First-principles data

orthorhombic HfSi2O6 in C222, orthorhombic by PBE (remark: doubtful: it includes the strain energy of another functional's geometry) -> E_f -3.03 eV per atom
trigonal MgZnSe2 in P3m1, trigonal by SevenNet-l3i5 (machine-learned potential) -> E_f -0.97 eV per atom